compound & symmetry & method & remark & ΔH$_f$ [eV atom⁻¹] & measured \\
\hline
BaGaGeF & P4/nmm & PBEsol & - & -1.72 & - \\
Co2RhNi3Zn6 & Immm & PBEsol & - & -0.20 & - \\
Hf$_2$Ti$_4$CN$_3$ & C2 & RPA@r2SCAN & - & -1.36 & - \\
Ac3LuO6 & Cm & optB88-vdW & doubtful: it includes the strain energy of another functional's geometry & -3.65 & - \\
K2NaOBr & P4/mmm & r2SCAN & - & -1.58 & - \\
SrCO$_3$ (strontium carbonate) & Imm2 & AM05 & doubtful: it includes the strain energy of another functional's geometry & -2.25 & SrCO3 (strontianite, Pnma): formation enthalpy -1218 kJ/mol, or -2.525 eV/atom (298 K) \\
Cd$_2$SrS$_3$ & Immm & r2SCAN & - & -1.29 & - \\
Zr2P2TeSe & Imm2 & BEEF-vdW & - & -0.96 & - \\
Sc$_4$N$_2$O$_3$ & C2/m & LDA & doubtful: it includes the strain energy of another functional's geometry & -3.01 & - \\
V$_4$Ru$_6$ZnIn & I4/mmm & HSE06 & - & -0.45 & - \\
La$_6$Sn$_2$ON & Fm$\bar{3}$m & SevenNet-l3i5 (machine-learned potential) & - & -1.31 & - \\
Ti$_4$InSiN$_2$ & P$\bar{6}$m2 & PET-OMat-S (machine-learned potential) & - & -1.17 & - \\
Ag$_2$HfSe$_3$ & Imm2 & PBEsol & - & -0.51 & - \\
Ti2RuZn & P4/mmm & r2SCAN & - & -0.52 & - \\
Mg2SiS4 & Fd-3m & optB88-vdW & - & -1.26 & - \\
Pt$_2$Cu$_3$ & C2/m & LDA & - & -0.10 & - \\